Simulation summary

hexagonal BN, (O_N + V_B) complex, at the measured lattice, charge -1, spin 1/2, about C2v symmetry; DD-PBE0 on HSE06 geometries; total spin population on the B atoms 0.01 electrons; total spin population on the N atoms 0.99 electrons; total spin population on the O atoms 0.00 electrons